Calculated properties

Q: What does r2SCAN+rVV10 give for Cs8AuTl3In5Ga3 (space group R3c)?
A: The theoretical bandgap is 0.80 eV.

Task: estimate the r2SCAN+U result for NiCoScF7 (space group C2/m).
Answer: theoretical lowest direct bandgap 3.62 eV